{"formula": "alpha-gallia", "case": "As at the O position (As_{O})", "xc": "DD-RSH-CAM", "As dopant offset from the lattice site at q = +7 [Å]": 2.07}